Simulation summary

| Crystal | Case | Method | Remark | Reaction enthalpy for bond cleavage at 298 K [kJ/mol] |
|---|---|---|---|---|
| gas-phase reaction Si(OMe)3(acac) → Si(OMe)2(acac) + OMe | acac: acetylacetonato | r²SCAN-D4//PBE0-D3(BJ) | not checked against measurements | 270.2 |